DFT results

InAl2GaP2Sb2 (space group P1) / HSE (remark: doubtful: it includes the strain energy of another functional's geometry) / InGa$_{3}$P$_{2}$Sb$_{2}$–InAl$_{3}$P$_{2}$Sb$_{2}$ mixing energy (C2 endmembers as reference) 1.830 meV per atom